{"compound": "MgAgZn intermetallic", "space_group": "I4mm, No. 107", "method": "PET-OMAD-S (machine-learned potential)", "heat of formation [eV per atom]": -0.16}
{"compound": "Sn3S2Se4", "space_group": "P3m1, No. 156", "method": "r²SCAN+D3(BJ)", "heat of formation [eV per atom]": -0.48}
{"compound": "TiAgAl2 intermetallic", "space_group": "P4/mmm, No. 123", "method": "PET-OMAD-S (machine-learned potential)", "heat of formation [eV per atom]": -0.28}
{"compound": "ordered Ga0.5Al1.5NP", "space_group": "Cmm2, No. 35", "method": "MACE-MPA-0 (machine-learned potential)", "heat of formation [eV per atom]": -0.69}
{"compound": "barium calcium iodide BaCa2I6", "space_group": "R-3m, No. 166", "method": "r²SCAN", "remark": "doubtful: it includes the strain energy of another functional's geometry", "heat of formation [eV per atom]": -2.05}
{"compound": "Zn3S2Te", "space_group": "P3m1", "method": "PBEsol", "heat of formation [eV per atom]": -0.61}
{"compound": "C5P4", "space_group": "R3c", "method": "r²SCAN", "remark": "doubtful: it includes the strain energy of another functional's geometry", "heat of formation [eV per atom]": 1.12}
{"compound": "ordered Mg0.8Zn0.2Te", "space_group": "R3m, No. 160", "method": "r²SCAN", "heat of formation [eV per atom]": -0.95}
{"compound": "HfTiWPd intermetallic", "space_group": "P4mm, No. 99", "method": "RPA@r²SCAN", "heat of formation [eV per atom]": -0.31}
{"compound": "Ca3AlO4F", "space_group": "I4/mcm, No. 140", "method": "HSE06", "remark": "doubtful: it includes the strain energy of another functional's geometry", "heat of formation [eV per atom]": -3.20}
{"compound": "strontium calcium tin telluride Sr2CaSnTe4", "space_group": "P2/m, No. 10", "method": "r²SCAN", "heat of formation [eV per atom]": -1.54}
{"compound": "sodium lithium zirconium oxide Na2Li2ZrO4", "space_group": "C2/m, No. 12", "method": "PBEsol", "heat of formation [eV per atom]": -2.34}
{"compound": "Au3Sn intermetallic", "space_group": "Pmmn, No. 59", "method": "MS-B86bl", "heat of formation [eV per atom]": -0.09}
{"compound": "Rb2Ag2ThO4", "space_group": "C2/m", "method": "r²SCAN+D4", "heat of formation [eV per atom]": -1.88}
{"compound": "ZnSnSbP", "space_group": "Cc, No. 9", "method": "N12", "heat of formation [eV per atom]": -0.08}
{"compound": "perovskite bismuth indate", "space_group": "Pna21, No. 33", "method": "SCAN+rVV10", "remark": "doubtful: it includes the strain energy of another functional's geometry", "heat of formation [eV per atom]": -1.55}
{"compound": "indium tin antimonide InSnSb", "space_group": "P3m1, No. 156", "method": "PBEsol", "heat of formation [eV per atom]": -0.01}
{"compound": "BaAuAs2", "space_group": "Cmcm", "method": "LDA", "remark": "doubtful: it includes the strain energy of another functional's geometry", "heat of formation [eV per atom]": -0.71}
{"compound": "lithium palladium antimonide Li2PdSb", "space_group": "F-43m, No. 216", "method": "rev-vdW-DF2", "heat of formation [eV per atom]": -0.55}
{"compound": "Pd5Cd intermetallic", "space_group": "Cmmm, No. 65", "method": "PBEsol", "heat of formation [eV per atom]": -0.18}
{"compound": "WSnS2Te2", "space_group": "C2", "method": "PBEsol", "heat of formation [eV per atom]": -0.11}
{"compound": "scandium yttrium nitride Sc6YN7", "space_group": "I4/mmm, No. 139", "method": "r²SCAN+SOC", "heat of formation [eV per atom]": -2.13}
{"compound": "Ti3Pt3Ge2Si", "space_group": "P3m1", "method": "LDA", "remark": "doubtful: it includes the strain energy of another functional's geometry", "heat of formation [eV per atom]": -0.92}
{"compound": "zirconium titanium cobalt germanide Zr2TiCo6Ge3", "space_group": "Immm, No. 71", "method": "PET-OMat-S (machine-learned potential)", "heat of formation [eV per atom]": -0.45}
{"compound": "Mg3SSe2", "space_group": "P3m1", "method": "r²SCAN-L", "heat of formation [eV per atom]": -1.45}
{"compound": "La2PtCuZn4 intermetallic", "space_group": "Amm2, No. 38", "method": "vdW-DF2", "heat of formation [eV per atom]": -0.58}
{"compound": "ordered Cs0.2K0.8H", "space_group": "C2/m, No. 12", "method": "LDA", "remark": "doubtful: it includes the strain energy of another functional's geometry", "heat of formation [eV per atom]": -0.29}
{"compound": "Ta2TiNi6Al3 intermetallic", "space_group": "Immm, No. 71", "method": "r²SCAN", "heat of formation [eV per atom]": -0.53}
{"compound": "YAgAl", "space_group": "P-62m", "method": "rev-vdW-DF2", "heat of formation [eV per atom]": -0.46}
{"compound": "BeAu2SiS4", "space_group": "I-4, No. 82", "method": "r²SCAN+SOC", "heat of formation [eV per atom]": -0.47}
{"compound": "SrAgIn intermetallic", "space_group": "C2/m, No. 12", "method": "r²SCAN+SOC", "heat of formation [eV per atom]": -0.43}
{"compound": "RhPt3 intermetallic", "space_group": "Pmmm, No. 47", "method": "HSE06", "remark": "doubtful: it includes the strain energy of another functional's geometry", "heat of formation [eV per atom]": 0.00}